Simulation summary

## In<sub>3</sub>Al<sub>2</sub>Sb<sub>5</sub> (R3m, rhombohedral), (11-20) facet, d<sub>slab</sub> = 9.0 Å
HSE06 results
valence band maximum below the vacuum level: 5.1 eV

## CdSnO<sub>3</sub> (cadmium metastannate) (R-3c, rhombohedral)
HSE06 results
ΔE<sub>f</sub>: -1.5 eV/atom

## In<sub>3</sub>Ga<sub>2</sub>P<sub>2</sub>Sb<sub>3</sub> (R3m, rhombohedral)
GGA-PBEsol results
compression modulus: 52 GPa

## Fe2Pd5 (C2/c), (001) surface, 3.5 Å film
EAM (force field) results
surface energy per unit area: 2.0 J m-2

## Zr<sub>3</sub>Rh<sub>2</sub>PdAl<sub>3</sub> (P-62m, hexagonal), (10-10) facet, d<sub>slab</sub> = 6.2 Å
HSE06 results
average DOS within approximately ±0.2 eV of the Fermi level: 0.719 states/eV per atom

## FePt<sub>6</sub>Pd (P4/mmm, tetragonal), neutral palladium-site vacancy, 32-site supercell
GGA-PBEsol results
remark: doubtful
net spin magnetic moment per cell: 17.52 Bohr magnetons

## CdO (cadmium(II) oxide) (P3m1, trigonal), substitutional indium impurity at the cadmium site (site 2 of 6), 1 of 24 replaced
r²SCAN results
remark: doubtful
substitution energy E<sub>sub</sub>: -1.3 eV

## filled skutterudite ThRu<sub>4</sub>P<sub>12</sub>, neutral phosphorus-site vacancy, 34-atom cell, chemical potentials of the pure elements
r²SCAN results
formation energy: 3.6 eV

## Ba4Au3 (P-1)
PET-MAD-S 1.6 (machine-learned potential) results
remark: without LO-TO splitting
highest phonon wavenumber at q = 0 (without LO–TO splitting): 100 cm^-1

## BeCuGaSe<sub>3</sub> (Cm, monoclinic), (010) facet, d<sub>slab</sub> = 5.7 Å
HSE06 results
average nearest-neighbor distance: 2.255 Å
z<sub>max</sub> − z<sub>min</sub> of the slab's atomic positions: 4.372 Å
smallest interatomic separation: 2.138 Å

## PdTe (R-3m), neutral Te vacancy, 28-atom cell, Te-rich
r²SCAN results
remark: doubtful: it includes the strain energy of another functional's geometry
formation energy: 1.3 eV

## CaMg<sub>4</sub>Au<sub>2</sub> (P4<sub>2</sub>/mnm, tetragonal), neutral magnesium-site vacancy, 28-atom cell, chemical potentials of the pure elements
HSE06 results
remark: doubtful: it includes the strain energy of another functional's geometry
formation energy: 1.2 eV